## bixbyite diindium trioxide, V_In, charge +1, spin 1, on the In site with 6 O at a mean 2.19 Å, about C1 symmetry, nucleus: In with 5 O at 2.10 to 2.19 Å, 4.58 Å from the atom with the most spin, mean of 2 alike
PBEsol on HSE06 geometries results
remark: a lower, rearranged state exists; the state is in doubt; the isotropic part lacks core polarization
isotropic part of the ¹¹⁵In hyperfine interaction: -15.5 MHz
anisotropic ¹¹⁵In hyperfine interaction constant b (A∥ = a + 2b): 0.46 MHz

## InGaZnO4 in P2/m, Sn on In's site next to a vacancy of In, Ga and Zn ordered in rows, charge -1, spin 1/2, on the In site with 6 O at a mean 2.19 Å and the In site with 6 O at a mean 2.19 Å, about C1 symmetry, nucleus: In with 6 O at 2.14 to 2.22 Å, 5.07 Å from the atom with the most spin
HSE06 results
remark: the isotropic part lacks core polarization
isotropic part of the ¹¹⁵In hyperfine interaction: -5.34 MHz
anisotropic ¹¹⁵In hyperfine interaction constant b (A∥ = a + 2b): 0.25 MHz